Simulation summary

the gas-phase dissociative electron attachment e⁻ + LaH(NMe2)2 → LaH(NMe2) + NMe2⁻; PBE0-D3(BJ)//ωB97X-D3(BJ) (remark: not checked against measurements); reaction threshold energy from thermochemistry at 0 K: 3.05 eV
gaseous Ti(OMe)4(NHMe2), name: (dimethylamine)tetramethoxotitanium; binary-encounter-Bethe (BEB) theory on Hartree-Fock orbitals with an ωB97M-V threshold (remark: not checked against measurements); electron-impact TICS at 70 eV: 28.3 Å²; electron-impact TICS at 100 eV: 28.3 Å²; electron-impact TICS at 200 eV: 23.4 Å²; electron-impact TICS at 500 eV: 14.2 Å²; electron-impact TICS at 1000 eV: 8.69 Å²
unpassivated Ge(111)-2×2 surface with germanium adatoms, reaction GeH3Cl(g) → GeH3* + Cl* (dissociative adsorption; GeH3 goes to the Ge rest atom and Cl to the Ge adatom) at an adatom and the nearest rest atom (bare Ge and bare Ge), 1.66 nm² cell; HSE06-D3(BJ)//r²SCAN+rVV10 (remark: not checked against measurements); precursor-state adsorption energy before reaction (negative = bound): -0.52 eV; energy of the product relative to the separated reactants: -1.62 eV
bare monoclinic-phase HfO2 (001) substrate, C atom (in C4F4; bonded to 2 C, and to Hf of the surface) of reacted hexafluorobutadiene (split into C4F4 (on Hf and O) and 2 × F (on Hf)), coverage 0.95 per nm²; r²SCAN on r²SCAN+rVV10 geometries (remark: the surface is metastable, as it has a lower form; other products may be lower); ground-state Bader charge of C: -0.10 e
cubic ScAl (space group Pm-3m, cubic), niobium diffusion by exchange with a vacancy, on Al's site, paired with a vacancy of Al; optB86b-vdW on r²SCAN geometries (remark: the same calculation in r2SCAN missed its lab check; the whole cell distorts, so it may depend on the cell's size; an upper bound); activation energy for diffusion with a frozen-in vacancy concentration: 2.79 eV
dissociation of adsorbed N(CH3)2 into adsorbed CH3NCH2 and H on the N-covered, Si-terminated Mo3Si(110) surface (14.8 N nm⁻²), 1.35 nm² cell; harmonic transition-state theory on optB88-vdW//rev-vdW-DF2 (remark: the same calculation in rev-vdW-DF2 missed its lab check on clean surfaces' barriers; the surface itself rearranges; the layer rearranges into a lower form than its reference; the layer has a lower arrangement that the search missed; counts from the reactant's rearranged layer; may include a further rebuilding of the surface); log10 k_fwd (s⁻¹) at 200 °C: 1.4; log10 k_fwd (s⁻¹) at 300 °C: 3.3; log10 k_fwd (s⁻¹) at 400 °C: 4.7
Zn substituting for Al at the Σ3 (111)[1-10] symmetric tilt grain boundary in CsCl-type RuAl, 3.24 solute atoms per nm²; r²SCAN; shortest Zn-Ru contact: 2.63 Å; shortest Zn-Al contact: 3.10 Å; q_Bader(Zn solute): 0.36 e; GB expansion along the plane normal, referenced to the clean GB: 0.00 Å
(001) TiO2/GeO2 SL (anatase), 2 and 1 cation planes in turn, stress-free, space group C2/c, the ideal anatase cell's axes a ≤ b; r²SCAN+rVV10 (remark: this method missed its lab check); soft phonon frequency for polarization along a: 284 cm⁻¹; soft-mode frequency (E ∥ b): 284 cm⁻¹; soft-mode frequency ωs in the c direction: 431 cm⁻¹; relative contribution of the soft mode to the lattice dielectric constant along a: 0.14; soft-mode share of the b-axis lattice permittivity: 0.14; soft-mode dielectric strength normalised to the sum over all polar phonons (E ∥ c): 0.98
(101) face of α-cristobalite (SiO2) bearing 4.9 single silanols (≡Si–OH) per square nanometre, reaction O-GaEt2* + H2O2 → O-GaEt(OEt)* + H2O (oxidant's insertion; following O-H* + GaEt3 → O-GaEt2* + C2H6; the grafted Ga is bonded to one O and one OH of the surface), 1.63 nm² cell; r²SCAN+rVV10 (remark: the saddle covers only a later part of the step); saddle-point distance R(Ga···O) of the bond formed in the reaction: 1.92 Å; saddle-point distance R(C···O) of the bond formed in the reaction: 1.43 Å; saddle-point distance R(H···O) of the bond formed in the reaction: 1.15 Å; saddle-point distance R(Ga···C) of the bond broken in the reaction: 2.97 Å; O-O distance at the transition state (a bond that the reaction breaks): 2.33 Å; saddle-point distance R(O···H) of the bond broken in the reaction: 1.31 Å
tetragonal WSi2 (space group I4/mmm, tetragonal), Bi_{W} center; PBEsol on r²SCAN geometries (remark: not checked against measurements; may not be converged with the cell's size); dissolution energy of Bi with elemental bulk Bi and W as reference states: 7.64 eV
AlN(10-10) with one NH2 on each surface Al atom and one H on each surface N atom, C atom (bonded to 3 H and Ga; C-Ga 2.00 Å; one of 2 alike) of intact adsorbed GaMe3, coverage 1.08 per nm²; r²SCAN ΔSCF on r²SCAN+rVV10 geometries (remark: its lab check passed, but had no case like this); EB(C 1s) (adsorbate-free surface E_vac = 0, calibrated to one experimental line): 287.46 eV
C_Si near the 4H-SiC(11-20)/SiO2 interface, 0.6 Å into the amorphous SiO2 from interface 2, at a site bonded to 1 C + 3 O; HISS (remark: one site in one model; involves a charge that breaks a bond of the interface's own; the same calculation in HSE06 missed its lab check); effective Hubbard correlation energy U of the defect at charge 0: 2.10 eV
amorphous In-Zn-O with In:Zn = 1:2, O atom (bonded to 4 In; 3.01 Å from the defect) at an O vacancy holding two H (charge 0; as two H on metals; the missing O was bonded to 2 In and 2 Zn; nearest metals Zn at 1.9 Å, In at 2.4 Å, Zn at 2.6 Å, In at 2.8 Å and Zn at 3.0 Å); r²SCAN (remark: such values missed their lab check; a learned potential made the glass; the sign means little, as η is near 1); nuclear quadrupole coupling constant C_Q of ¹⁷O: 2.06 MHz; quadrupole asymmetry parameter η: 0.98
Ru2Al3 (space group I4/mmm), Cu on Al's site, the lowest of the inequivalent sites; PBEsol on r²SCAN geometries (remark: not checked against measurements); dissolution energy of Cu with elemental bulk Cu and Al as reference states: 1.66 eV
gaseous MoBr, name: molybdenum monobromide; binary-encounter-Bethe (BEB) theory on G0W0 levels//ωB97X-D3(BJ) (remark: not checked against measurements); electron-impact TICS at 10 eV: 0.653 Å²; electron-impact TICS at 12 eV: 2.15 Å²; electron-impact TICS at 15 eV: 4.43 Å²; electron-impact TICS at 20 eV: 7.13 Å²; electron-impact TICS at 30 eV: 10.0 Å²; electron-impact TICS at 50 eV: 11.6 Å²
reaction ZrCp2Cl* → ZrCpCl* + (Cp)* on Si-terminated ZrSi2(021) (axes c < a < b); harmonic transition-state theory on rev-vdW-DF2 (remark: this method missed its lab check on barriers; DFT didn't follow the whole path); log10 k_fwd (s⁻¹) at 200 °C: 2.8; log10 k_fwd (s⁻¹) at 300 °C: 4.7; log10 k_fwd (s⁻¹) at 400 °C: 6.0; log10 of the reverse rate coefficient in s⁻¹ per surface site at 300 °C, for unit coverages of the reacting species: 0.0